DFT results

Crystal; System; Theory; Shortest Ta–N bond length, q = -1 [angstrom]; Δr(Ta) from the lattice site, q = -1 [angstrom]; Shortest Ta–N bond length, q = -2 [angstrom]; Δr(Ta) from the lattice site, q = -2 [angstrom]
h-BN; tantalum-on-boron substitution (TaB); hybrid DFT (HSE06); 1.96; 1.32; 2.01; 1.42